{"formula": "Ni3Si", "sg": "Pm-3m, #221", "xc": "r2SCAN", "bulk modulus B_0 [GPa]": 240}